compound  case  method  remark  result
hydroxylated (111) surface of bixbyite-type In$_2$O$_3$ with a bridging OH coverage of 3.4 nm⁻²  C atom (in CHO2; bonded to H and 2 O) of reacted HCOOH (split into CHO2 (on In) and H (on O)), θ = 0.56 nm⁻²  r²SCAN ΔSCF on r²SCAN+rVV10 geometries  not checked against measurements; other products may be lower  initial-state part of the C 1s shift (relative to C bonded to H and 2 O in gaseous HCOOH) -0.43 eV
monoclinic hafnium(IV) oxide  C–Ca complex ($\mathrm{C_{O}}$–$\mathrm{Ca_{Hf}}$), charge +2, on the O site with 3 Hf at 2.04 to 2.14 Å, atom: C with 2 O at 1.30 to 1.34 Å, 3 Hf at 2.45 to 2.78 Å and 1 Ca at 2.52 Å, part of the defect  r²SCAN ΔSCF  such values missed their lab check  initial-state part of the C 1s shift (relative to interstitial C at charge +4) -2.94 eV
clean (0001) surface of hexagonal La$_2$O$_3$  C atom (in C4F3; bonded to 2 C, and to La of the surface) of reacted hexafluorobutadiene (split into 3 × F (on La) and C4F3 (on La and O)), θ = 0.83 nm⁻²  r²SCAN ΔSCF on r²SCAN+rVV10 geometries  not checked against measurements; other products may be lower  initial-state part of the C 1s shift (relative to C bonded to 2 C and F in gaseous C4F6) -2.92 eV
SiO$_2$/4H-SiC(1$\bar{1}$00)  C atom (bonded to 1 C at 1.50 Å and 3 Si at 1.92 to 1.98 Å; bonded to the added C; 1.4 Å into the 4H-SiC from the interface) at C on Si's site (charge +1; spin moment 1 μB; 2.3 Å into the 4H-SiC from the interface) in a stack  PBEsol ΔSCF on HSE06 geometries  atoms' shifts narrowly missed their lab check; one small model of the interface  initial-state part of the C 1s shift (relative to the mean line inside the 4H-SiC without the defect) 1.43 eV; final-state (screening) part of the C 1s shift (relative to the mean line inside the 4H-SiC without the defect) -0.06 eV